cubic Ba2 Ir1 Mg1 O6 (Fm-3m) | a learned potential, quasi-harmonic to first order, on a structure that the potential relaxed and DFT didn't | MLIP-predicted CLTE at T = 300 K, averaged over the three axes 10.3 ppm/°C | MLIP-predicted mean CLTE, 300 K to 1000 K 11.7 ppm/°C | mean Grüneisen constant at 300 K using a machine-learned force field 1.63 | thermal pressure coefficient αK_T at 300 K (MLIP) 4.15 MPa/K | a-axis CTE at 300 K (MLIP) 10.3 ppm/°C | linear thermal expansion coefficient along the b axis at 300 K from a machine-learned potential 10.3 ppm/°C
orthorhombic O4 V1 Zn2 (Imma) | a learned potential, quasi-harmonic to first order, on a structure that the potential relaxed and DFT didn't | MLIP-predicted CLTE at T = 300 K, averaged over the three axes 7.5 ppm/°C | MLIP-predicted mean CLTE, 300 K to 1000 K 9.0 ppm/°C | mean Grüneisen constant at 300 K using a machine-learned force field 1.32 | thermal pressure coefficient αK_T at 300 K (MLIP) 4.01 MPa/K | a-axis CTE at 300 K (MLIP) 1.4 ppm/°C | linear thermal expansion coefficient along the b axis at 300 K from a machine-learned potential 7.9 ppm/°C